First-principles data

Y3GaSe2 in Immm, orthorhombic, at 6 GPa by OFR2 => density of states within about 0.2 eV of the Fermi energy 0.210 states/eV per atom
NbV4Ni in F-43m, cubic by AM05 => density of states within about 0.2 eV of the Fermi energy 1.408 states/eV per atom
RhPdO2 in R-3m, -0.8% uniaxial strain along [0001] by r2SCAN => density of states within about 0.2 eV of the Fermi energy 0.146 states/eV per atom, E_strained − E_unstrained 0.772 meV per atom, uniaxial normal stress (compression negative) -2.548 GPa
Zr2TiS2Se4 in P3m1, trigonal by rVV10 => density of states within about 0.2 eV of the Fermi energy 0.169 states/eV per atom
CuZnAs in P63mc, -4.5% biaxial strain in the (11-20) plane, other dimensions held by r2SCAN => density of states within about 0.2 eV of the Fermi energy 0.055 states/eV per atom, E_strained − E_unstrained 46.04 meV per atom, average of the two in-plane principal stresses (tension taken as positive) -10.01 GPa
niobium metal (Nb) in R-3m, rhombohedral by vdW-DF-C09 => density of states within about 0.2 eV of the Fermi energy 1.381 states/eV per atom, mean Fermi speed 4.375 10⁵ m/s
Au7Al in Fm-3m, cubic by HSE06 => density of states within about 0.2 eV of the Fermi energy 0.220 states/eV per atom
Ti2Pt3Rh3 in R-3m, rhombohedral by r2SCAN => density of states within about 0.2 eV of the Fermi energy 0.566 states/eV per atom
TaNbB3 in Amm2 by optB88-vdW => density of states within about 0.2 eV of the Fermi energy 0.266 states/eV per atom
Y4AgAuZn2 in Pmm2, orthorhombic by PBEsol => density of states within about 0.2 eV of the Fermi energy 0.767 states/eV per atom
Ta2In2C in R-3m, on the lattice of Zr2In2C by r²SCAN+SOC => density of states within about 0.2 eV of the Fermi energy 0.400 states/eV per atom
Zr2FeAs2 in P63/mmc by optB88-vdW => density of states within about 0.2 eV of the Fermi energy 0.563 states/eV per atom
SrMg2Ag4 in I4/mmm, tetragonal, uniaxial strain ε = +1% along [110] by HSE06 (remark: doubtful) => density of states within about 0.2 eV of the Fermi energy 0.218 states/eV per atom
cobalt metal (Co) in R-3m, rhombohedral by r2SCAN => density of states within about 0.2 eV of the Fermi energy 0.828 states/eV per atom, mean Fermi speed 3.700 10⁵ m/s, spin polarization near the Fermi level -69.55 %, shear modulus (VRH average) 90.64 GPa, modulus of elasticity (Hill average) 239.0 GPa, c11 349.3 GPa; vs experiment: Co (hcp, P63/mmc): shear modulus = 76.4 GPa, Young's modulus = 207 GPa
Mg5PrY2 in I4/mmm, tetragonal, at 4.5 GPa by PBEsol => density of states within about 0.2 eV of the Fermi energy 1.194 states/eV per atom, spin polarization near the Fermi level 32.98 %, highest spin moment of any atom 2.053 μB
Sc3CoIn2 in P4/mmm, tetragonal, at 5 GPa by TASK => density of states within about 0.2 eV of the Fermi energy 0.358 states/eV per atom, spin polarization near the Fermi level -20.21 %
MgCu4P2 in R-3m, rhombohedral, uniaxial strain ε = +2% along [11-20] by BEEF-vdW => density of states within about 0.2 eV of the Fermi energy 0.137 states/eV per atom
W2Mo in Cmcm, orthorhombic, (001) in-plane biaxial strain of +2.4% by r²SCAN+SOC => density of states within about 0.2 eV of the Fermi energy 0.428 states/eV per atom
RuCo4Ni in Amm2, orthorhombic by MVS => density of states within about 0.2 eV of the Fermi energy 0.897 states/eV per atom, spin polarization near the Fermi level -45.62 %, highest spin moment of any atom 1.925 μB
InBi in P4/nmm, -3.6% biaxial strain in the (100) plane, other dimensions held by r²SCAN+D3(BJ) (remark: doubtful) => density of states within about 0.2 eV of the Fermi energy 0.214 states/eV per atom, mean Fermi speed 6.799 10⁵ m/s
Cr2CoGe in P4/mmm, tetragonal by PBEsol+SOC => density of states within about 0.2 eV of the Fermi energy 0.935 states/eV per atom
Pb2Sn2MgS5 in R3m, rhombohedral, at 4 GPa by LDA => density of states within about 0.2 eV of the Fermi energy 0.030 states/eV per atom
HfMnRhCo in F-43m, cubic by r²SCAN+SOC => density of states within about 0.2 eV of the Fermi energy 0.322 states/eV per atom, highest spin moment of any atom 3.852 μB, largest magnitude of the atomic orbital moment μ_L 0.047 μB
K2ZrTaO6 in Fm-3m by rSCAN => density of states within about 0.2 eV of the Fermi energy 0.520 states/eV per atom